Simulation summary

indium phosphide (InP) in F-43m, #216, tensile loading in the [221] direction, uniaxial stress state by DFT (r2SCAN) → bond distance r_In–P (bond with the largest elongation, ε_tensile = 0%) 2.558 angstrom, bond distance r_In–P (bond with the largest elongation, ε_tensile = 1%) 2.568 angstrom, bond distance r_In–P (bond with the largest elongation, ε_tensile = 2.5%) 2.585 angstrom, bond distance r_In–P (bond with the largest elongation, ε_tensile = 5%) 2.615 angstrom, bond distance r_In–P (bond with the largest elongation, ε_tensile = 7.5%) 2.650 angstrom, bond distance r_In–P (bond with the largest elongation, ε_tensile = 10%) 2.689 angstrom